DFT results

CuFeO2 (space group I2_13) / r2SCAN+U / shear modulus: 16 GPa / Young's modulus: 46 GPa
Zn9Be2Mn2As2Te10 (space group P42/nmc) / r2SCAN+rVV10 / shear modulus: 29 GPa / Young's modulus: 73 GPa
VCrGaN (space group Pnma) / r²SCAN / shear modulus: 113 GPa / Young's modulus: 273 GPa
ScTiVN3 (space group Imm2) / r²SCAN / shear modulus: 183 GPa / Young's modulus: 441 GPa